Crystal; Symmetry; Case; Method; Remark; Result
amorphous InGaZnO4; -; "O atom (bonded to 1 In, 1 Ga and 1 Zn; 3.60 Å from the defect) at an O vacancy holding one H (charge +1; as H on metal; the missing O was bonded to 1 In, 1 Ga and 1 Zn; nearest metals Zn at 1.9 Å, Ga at 2.0 Å, In at 2.2 Å, Ga at 2.6 Å and Ga at 2.9 Å)"; HSE06 on r2SCAN geometries; "such values missed their lab check; a learned potential made the glass"; C_Q(¹⁷O) 4.20 MHz
tetragonal (P42/nmc) Hf0.5Zr0.5O2 with Ga on 12.5% of the cation sites and compensating vacancies on 3.12% of the O sites; -; clamped to the polar phase's (111) plane at -2% biaxial strain, in its own lowest orientation, one quasi-random Hf14Zr14Ga4O62 cell; DFT-PBEsol; "not checked against measurements; the tetragonal cell is distorted, and is tetragonal only on average"; average ion-clamped dielectric constant ε∞ 5.21
CO/NiSi(010) (Ni/Si-terminated, axis convention b < a < c); -; -; optB88-vdW//rev-vdW-DF2; the same calculation in rev-vdW-DF2 missed its lab check on binding energies; "Gibbs adsorption energy within the harmonic approximation at 200 °C and 10 Pa -0.07 eV; Gibbs adsorption energy within the harmonic approximation at 300 °C and 10 Pa 0.16 eV; Gibbs adsorption energy within the harmonic approximation at 400 °C and 10 Pa 0.38 eV"
amorphous Si3N4 with surface densities of 4.3 NH2 and 4.3 NH per nm²; -; "MoO2Cl2 adsorbed on a full inhibitor layer of benzoic acid (bound by PhCOOH + NH2* → C7H5O2* + NH3; 4.3 per nm²), 1.16 nm² cell"; transition-state theory on optB88-vdW//r2SCAN+rVV10; "not checked against measurements; one patch of a glass that a learned potential made; the slab has a lower form; with estimated vibrations"; lg(k_des/s⁻¹), molecular desorption, T = 250 °C 12.9
W monomer on Ru(0001) with a quarter of the first-layer atoms replaced by Ta; -; -; DFT-PBEsol; "not checked against measurements; the added element's arrangement is assumed"; lowest hopping diffusion barrier 1.700 eV
CuBr2; C2/m; -; rev-vdW-DF2; "not checked against measurements; has imaginary modes; open d shells are described poorly without a U"; "ΔfG at T = 200 °C, harmonic, referenced to Cu(s) + Br2(g) at p(Br2) = 1 bar -0.283 eV/atom; ΔfG at T = 300 °C, harmonic, referenced to Cu(s) + Br2(g) at p(Br2) = 1 bar -0.240 eV/atom; ΔfG at T = 400 °C, harmonic, referenced to Cu(s) + Br2(g) at p(Br2) = 1 bar -0.198 eV/atom"
HfZrO4; Pc; hydrogen–magnesium complex (H_i–Mg_Hf), an ordered alloy, in its lowest form at each charge; DFT-HSE06; "the pair may not be bound; not checked against measurements"; "ε(-1/-3) − E_VBM at ΔV/V = -1.5% (hydrostatic) 4.491 eV; ε(-1/-3) − E_VBM at ΔV/V = +1.5% (hydrostatic) 4.405 eV; Fermi level above EV at which the stable charge state changes between -1 and -3, with -2% biaxial strain in the (001) plane 4.468 eV; Fermi level above EV at which the stable charge state changes between -1 and -3, with +2% biaxial strain in the (001) plane 4.411 eV; thermodynamic transition level ε(-1/-3) relative to the valence band maximum, uniaxial stress along [100] giving -1% strain 4.418 eV; thermodynamic transition level ε(-1/-3) relative to the valence band maximum, uniaxial stress along [100] giving +1% strain 4.467 eV"
TiN; Fm-3m; kink in the [010]-oriented step on the (100) surface, unreconstructed, from the vicinal (21 -1 5) surface with kinks 10.5 Å apart and terraces 8.8 Å wide, the sort of kink that has 0.5 more N atoms than the crystal and its terraces would have, mean over the N atoms with 4 neighbours within 2.53 Å; DFT-PBEsol; -; "z − z_bulk (z along the outward normal of the vicinal surface) 0.02 Å; average bond length change relative to bulk -1.4 %"
the reaction AlHCl2* → AlCl2* + H* on Ni(111); -; -; harmonic transition-state theory on optB88-vdW//rev-vdW-DF2; "the same calculation in rev-vdW-DF2 missed its lab check on barriers; the saddle is mainly another motion than the bond's breaking"; "log10 of the forward rate constant in s⁻¹ at 200 °C 11.3; log10 of the forward rate constant in s⁻¹ at 300 °C 11.6; log10 of the forward rate constant in s⁻¹ at 400 °C 11.8; log10 kb (s⁻¹ per site, unit coverages) at 300 °C 4.8; log10 of the probability of reaction per surface impingement from the gas at 300 °C 0.0"
a-SiO2 with 4.1 surface OH sites per nm²; -; "etch step (*O)SiF3 + H2O(g) + H2O(g) → *OH + H2O(g) + SiF3(OH)(g) (H2O breaking the last Si-O back bond, with a second H2O as the proton's relay; once the site has reacted with 2 HF), at the Si that starts bonded to F at 1.56, F at 1.57, F at 1.57 and O at 1.60 Å, whose 1.60 Å bond breaks, 1.45 nm² cell"; HSE06-D3(BJ)//r2SCAN+rVV10 with a ωB97M-V cluster correction; "not checked against measurements; one patch of a glass that a learned potential made; one site of one small amorphous model; the surface is metastable, as it has a lower form"; "total binding energy of the two coadsorbed reactants relative to the free molecules and surface (negative if bound) -1.21 eV; ΔE (separated reactants → separated products) 0.16 eV; reaction energy ΔEr (free reactants to adsorbed products, desorption excluded) -0.73 eV; total desorption energy of the two gaseous products 0.89 eV"
Al on In's site near the interface of amorphous Al2O3 on amorphous In3GaZn2O8; -; 0.1 Å into the amorphous Al2O3 from interface 1; HISS; "one site in one model; a metastable level in HSE06; the same calculation in HSE06 missed its lab check"; "(+2/+1) charge transition level above the VBM of amorphous In3GaZn2O8 1.81 eV; (+1/0) charge transition level above the VBM of amorphous In3GaZn2O8 1.20 eV"
cubic SrTiO3; Pm-3m; interstitial C; r2SCAN with HSE06 band edges; "the perfect host is probably unstable at 0 K; a lower state may be missing; a charge may not be stable; the host's gap is unsure"; "(-/2-) defect level above the top of the valence band 3.18 eV; (-/2-) defect level below the bottom of the conduction band 0.15 eV"
the gas-phase reaction RhH(CO)4 → RhH(CO)3 + CO; -; -; rev-vdW-DF2//PBE0-D3(BJ); not checked against measurements; molar reaction enthalpy at 298 K 90.6 kJ/mol
the reaction AlH2(Cp)* → AlH(Cp)* + H* on Al-terminated Al3Ti(110); -; -; RPBE//rev-vdW-DF2; this method puts whole depositions too far uphill; energy change of the surface reaction, each species adsorbed on its own 0.17 eV
bond scission of adsorbed CCHCHC(CH)CHC that gives CCHCHC(C)CHC* and H* on rhodium (111); -; -; optB88-vdW//rev-vdW-DF2; the same calculation in rev-vdW-DF2 missed its lab check; activation energy from the adsorbed reactant 0.42 eV
gas-phase reaction SiH(NMe2)3 + NH3 → Si(NH2)(NMe2)3 + H2; -; -; PBE0-D3(BJ); -; "imaginary frequency of the transition state (absolute value) 1240 1/cm; interatomic distance between nitrogen and hydrogen in the transition state, for the bond that breaks 1.200 Å; interatomic distance between silicon and hydrogen in the transition state, for the bond that breaks 1.890 Å; TS H-H distance (new bond) 1.125 Å; transition-state Si-N bond length (bond being formed) 1.895 Å"